Crystal, Space group, Theory, Volume [Å³/atom]
ordered Mg0.5Cd0.5Se, "Cm, monoclinic", LDA, 26